Calculated properties

TaTiN [P-3m1, trigonal] by r2SCAN => volume 12.8 Å³ per atom
Ba3O2 [I41md] by r2SCAN => volume 37.2 Å³ per atom
Cd2HgSe3 [Cc, monoclinic] by r2SCAN => volume 29.1 Å³ per atom
Sc2Pt2O7 [Fd-3m, cubic] by B3LYP => volume 11.1 Å³ per atom